Computed values

[r²SCAN] CdGa2MgPt4 in Cmmm, no. 65 (remark: doubtful: the cell and its end members may not have kept one structure): energy of mixing from MgPt2Ga and CdPt2Ga in the I4/mmm structure = 4.850 meV/atom